First-principles data

Ga$_3$PAsSb in Imm2, No. 44 by PET-OMAD-S (machine-learned potential) (remark: without LO-TO splitting) -> top optical phonon 326 cm⁻¹
Nb$_2$TiZrN$_4$ in C2/m, No. 12 by PET-MAD-S 1.6 (machine-learned potential) (remark: without LO-TO splitting) -> top optical phonon 585 cm⁻¹
Ga$_2$In$_3$P$_3$As$_2$ in Imm2, No. 44 by SevenNet-0 (machine-learned potential) (remark: without LO-TO splitting) -> top optical phonon 310 cm⁻¹
Zn4SSeTe2 in P3m1 by Stillinger-Weber (force field) (remark: without LO-TO splitting) -> top optical phonon 414 cm⁻¹
Ni$_4$MoTi in C2/m, No. 12 by PET-OMat-S (machine-learned potential) (remark: without LO-TO splitting) -> top optical phonon 274 cm⁻¹
Sn$_3$SSe$_5$ in P31m, No. 157 by LDA (remark: without LO-TO splitting) -> top optical phonon 283 cm⁻¹
Ru2Sb2TeS in P21 by PET-OMat-S (machine-learned potential) (remark: without LO-TO splitting) -> top optical phonon 348 cm⁻¹
Zn$_3$Hg$_2$S$_4$Se in Imm2, No. 44 by PBEsol (remark: without LO-TO splitting) -> top optical phonon 305 cm⁻¹
NiRu$_2$ in P$\bar{3}$m1, No. 164 by MACE-MPA-0 (machine-learned potential) (remark: without LO-TO splitting) -> top optical phonon 207 cm⁻¹
Cu$_3$Co in Pm$\bar{3}$m, No. 221 by MEAM (force field) (remark: without LO-TO splitting) -> top optical phonon 223 cm⁻¹
Al$_2$NiRu in P4/mmm, No. 123 by PBE (remark: without LO-TO splitting) -> top optical phonon 370 cm⁻¹
ordered InP$_{0.6}$As$_{0.4}$ in R3m, No. 160 by PET-OMat-S (machine-learned potential) (remark: without LO-TO splitting) -> top optical phonon 308 cm⁻¹
VAlC$_2$ in R3m, No. 160 by PBEsol (remark: without LO-TO splitting) -> top optical phonon 814 cm⁻¹
AlScLa$_2$O$_6$ in R$\bar{3}$, No. 148 by SevenNet-l3i5 (machine-learned potential) (remark: without LO-TO splitting) -> top optical phonon 696 cm⁻¹
AlVScAs in Pmn2$_1$, No. 31 by MACE-MPA-0 (machine-learned potential) (remark: without LO-TO splitting) -> top optical phonon 321 cm⁻¹
TiHfC in Cmmm, No. 65 by PET-OMat-S (machine-learned potential) (remark: without LO-TO splitting) -> top optical phonon 630 cm⁻¹
BiSbSeTe$_2$ in Pm, No. 6 by MACE-MPA-0+D3(BJ) (machine-learned potential) (remark: without LO-TO splitting) -> top optical phonon 175 cm⁻¹
ordered Sc$_{0.6}$Al$_{0.4}$N in C2/m, No. 12 by SevenNet-0 (machine-learned potential) (remark: without LO-TO splitting) -> top optical phonon 691 cm⁻¹
Mg3Zn2O5 in C2/m by PBEsol (remark: without LO-TO splitting) -> top optical phonon 551 cm⁻¹
TiNbO4 in P-421m by MACE-MPA-0 (machine-learned potential) (remark: without LO-TO splitting) -> top optical phonon 581 cm⁻¹
BaSbCl in Cc, No. 9 by PET-OMAD-S (machine-learned potential) (remark: without LO-TO splitting) -> top optical phonon 141 cm⁻¹
ZnCd$_2$MgO$_4$ in P3m1, No. 156 by PBEsol (remark: without LO-TO splitting) -> top optical phonon 575 cm⁻¹
SnGeSTe in Cm, No. 8 by PET-MAD-S 1.6 (machine-learned potential) (remark: without LO-TO splitting) -> top optical phonon 226 cm⁻¹
ordered PtGe$_{0.5}$Si$_{0.5}$ in Pmn2$_1$, No. 31 by PET-OMAD-S (machine-learned potential) (remark: without LO-TO splitting) -> top optical phonon 392 cm⁻¹